Computed values

[ωB97X-D3(BJ)] gaseous BrCN, name: cyanogen bromide: Hirshfeld charge on the Br atom = 0.17 e, Hirshfeld charge on the C atom = 0.04 e, Hirshfeld charge on the N atom = -0.22 e
[ωB97X-D3(BJ)] gaseous C6H5Br, name: bromobenzene: Hirshfeld charge on the Br atom = 0.00 e, Hirshfeld charge on the C atom that bears no H = -0.04 e, Hirshfeld charge on each CH group = 0.00 e
[ωB97X-D3(BJ)] gaseous BrF4⁺, singlet, cation of: bromine tetrafluoride: Hirshfeld charge on the Br atom = 1.05 e, least positive Hirshfeld charge on one F atom = -0.07 e, most positive Hirshfeld charge on one F atom = 0.04 e
[ωB97X-D3(BJ)] gaseous BrF2, name: bromine difluoride: Hirshfeld charge on the Br atom = 0.40 e, Hirshfeld charge on each F atom = -0.20 e, Hirshfeld spin population on the Br atom = 0.60, Hirshfeld spin population on each F atom = 0.20
[ωB97X-D3(BJ)] gaseous tBuBr⁻, doublet, in loosely held pieces, anion of: tert-butyl bromide: Hirshfeld charge on the Br atom = -0.82 e, Hirshfeld spin population on the Br atom = 0.01